According to MS2, Ti4TaNbRu6 in Amm2 (remark: doubtful: it includes the strain energy of another functional's geometry) has an enthalpy of formation of -0.63 eV per atom.
At the GGA-PBEsol level, the (010) surface plane of Li₂TaNbO₆ in Amm2, orthorhombic (film 13.1 angstroms in thickness) shows an electron affinity χ of 4.32 eV.
At the GGA-PBEsol level, the (11-20) surface plane of HfTi₂ in P-6m2, hexagonal (film 7.0 angstroms in thickness) shows a work function of 4.37 eV.
According to r²SCAN, a neutral O vacancy (next to 2 Zr) in Pb2ZrTiO6 in Pmm2 (30-atom cell, from the pure elements) (remark: doubtful: it includes the strain energy of another functional's geometry) has a defect formation energy of 5.52 eV.
At the GGA-PBE level, substitutional germanium on the gallium site in GaAlPSb in P3m1, trigonal (1 of 9 replaced) shows a theoretical electronic gap between occupied and empty levels of 0.000 eV.
According to GGA-PBE, the (010) surface of M'-YTaO4 in P2/c (16.3 Å film) has an electron affinity χ of 3.47 eV.
At the LDA level, Bi₂Sb₂S₃TeSe₂ in Pm, monoclinic shows an orientationally averaged effective hole mass (harmonic average) of 0.509 m_e.
According to PBE+D3(BJ), the (100) surface plane of KC in Immm, orthorhombic (film 9.3 angstroms in thickness) has an electron affinity χ of 0.94 eV.
According to GGA-PBE, a thin film exposing the (001) face of silica (≈9 Å thick, O → S substitution at the outermost O sites) has an average nearest-neighbor distance of 1.677 Å and a distance from a substituent to the closest unsubstituted atom of the slab of 1.946 Å.
According to vdW-DF-C09, the (100) surface plane of PtNiGe in Pmmn, orthorhombic (film 4.2 angstroms in thickness) has a theoretical band-gap energy of 0.00 eV.
According to PET-MAD-S 1.6 (machine-learned potential), the (010) surface plane of K₂PbSiTe₄ in C2/m, monoclinic (film 8.4 angstroms in thickness) has a surface energy γ of -0.07 J/m².
At the vdW-DF-cx level, Ru₃RhAl₄ in Im-3m, cubic shows a near-Fermi-level density of states (DOS, window half-width ≈ 0.4 eV) of 0.654 states/eV per atom.
According to GGA-PBEsol, neutral fluorine in an interstitial position in IGZO in R3m, rhombohedral (vs. pure elements, 28 atoms/cell) has a defect formation energy of 0.37 eV.
At the GGA-PBE level, neutral carbon in an interstitial position in A15 niobium-tin (32-atom host supercell) shows a largest atomic shift in the host crystal of 0.140 Å.
At the PET-MAD-S 1.6 (machine-learned potential) level, the (001) surface plane of pyrite-type palladium diantimonide (film 6.5 angstroms in thickness) shows a surface energy γ of 0.67 J/m².
Measurements on AlN (P63mc) find an ionisation energy of 9.5 eV (air-exposed epitaxial film, unchanged after sputter and anneal, synchrotron ARUPS). According to r²SCAN+rVV10, the (110) surface of AlN in F-43m (9.3 Å film) has a valence band maximum below the vacuum level of 5.86 eV.